At the HSE06 level, arsenic at a substitutional site in Ge (lowest formation energy configuration for each q) shows an isotropic principal value of the elastic dipole (positive if it expands the crystal) (charge +1, Fermi level at the valence band top) of 1.0 eV. At the GGA-PBEsol level, tantalum on the titanium site in TiN (remark: not checked against measurements) shows an isotropic principal value of the elastic dipole (positive if it expands the crystal) of 5.2 eV. According to RPBE, Ru on Pt's site in Pt (space group Fm-3m) (remark: the same calculation in PBEsol missed its lab check) has an isotropic principal value of the elastic dipole (positive if it expands the crystal) of -2.9 eV. At the GGA-PBEsol level, gallium at a substitutional site in Mo (remark: this method missed its lab check) shows an isotropic principal value of the elastic dipole (positive if it expands the crystal) of -2.3 eV.